Simulation summary

With r2SCAN+rVV10, we obtain for the band of the bend of OH bonded to Si (mixed with the Si-O stretch of OH bonded to Si; motion of the slab's own bonds; the 3rd highest in wavenumber of 3 such; 3 modes per cell) on amorphous SiO2 with 4.1 OH per nm² (1.5 nm² cell) (remark: such values missed their lab check in r2SCAN+rVV10; one small patch, and a learned potential made the glass; less sure, as it couples to atoms that were held) a min. harmonic freq. in the band of 838 1/cm, a harmonic vibrational frequency of the band's highest mode of 894 1/cm, a harmonic frequency (E ⊥ surface) of 871 1/cm and an ω_harm (E ∥ surface) of 854 1/cm. With r2SCAN+rVV10, we obtain for the band of the rock of CH3 bonded to Si (mixed with the torsion of OH bonded to Si; the 3rd highest in wavenumber of 3 such; 3 modes per cell) at the reacting site after the step O-H* + SiMe3(NMe2) → O-SiMe3* + HNMe2 on β-Si3N4(0001) with 6.0 OH and 6.0 NH per nm² (1.5 nm² cell) (remark: such values missed their lab check in r2SCAN+rVV10; the product may have lower forms; less sure, as it couples to atoms that were held) a min. harmonic freq. in the band of 665 1/cm and a harmonic vibrational frequency of the band's highest mode of 689 1/cm.